Simulation summary

CuCdGaS3 (No. 8), +3% equibiaxial strain in (001), other strain components zero / DFT-r2SCAN / lowest optical-branch frequency at the BZ center (negative for an imaginary mode): 62.03 1/cm
Mg2TiCu (No. 139), in the Mg2ZrCu lattice / DFT-r2SCAN / electron-phonon resistivity at 300 K: 50.1 uOhm cm
Hf2IClBr4 (No. 6) / r2SCAN+D3(BJ) / lowest optical-branch frequency at the BZ center (negative for an imaginary mode): 41.93 1/cm
In6WO12 (No. 148), -1.2% axial strain in the [0001] direction / DFT-r2SCAN / ⟨ε⊥⟩: 0.406 %
MgGeP2O8 (No. 12) / DFT-PBEsol (remark: doubtful) / hole effective mass mh* harmonically averaged over directions: 1.826 m_0
MnAlSi (I4mm) / DFT-r2SCAN (remark: doubtful) / conduction-band effective mass: 1.03 m_0
PtSi4C4Sn (No. 156), (11-20)-plane biaxial strain: +1.5% / HSE12s+SOC / theoretical bandgap: 0.00 eV
full-Heusler TaFe2Al (Fm-3m) / PET-OMat-S (machine-learned potential) / mean atomic volume: 12.9 Å³/atom
MnSb2 (Pnnm) / PET-OMat-S (machine-learned potential) / lowest optical-branch frequency at the BZ center (negative for an imaginary mode): 61.02 1/cm
NbTa2 (Fd-3m) / DFT-r2SCAN / volumetric mass density: 13.38 g/cm^3 / average nearest-neighbour interatomic distance: 2.869 angstrom / lattice parameter a: 7.672 angstrom / ⟨dNN⟩ (Nb site, 16-fold coordination): 3.216 angstrom
Ca3InN (No. 221) / vdW-DF3-opt1 / lowest optical-branch frequency at the BZ center (negative for an imaginary mode): 107.8 1/cm
half-Heusler CoNbSb, in the CoZnSb lattice / DFT-PBEsol / density of states within about 0.2 eV of the Fermi energy: 1.429 states/eV per atom / average Fermi velocity: 2.235 10⁵ m/s / largest atomic spin magnetic moment: 0.000 Bohr magnetons / ħω_p (directional average): 4.020 eV / mean ρ0 × λ over crystal directions: 9.121 10⁻¹⁶ Ω m²
SnGeSi3 (No. 160) / HSEsol / mean atomic volume: 22.9 Å³/atom
Si2STe2Se (No. 8) / r2SCAN+rVV10 / formation energy: -0.33 eV/atom
SnGe2N4 (Imma) / rev-vdW-DF2 / hole effective mass mh* harmonically averaged over directions: 0.750 m_0
VWRhPt (No. 47) / HSEsol / K0: 322 GPa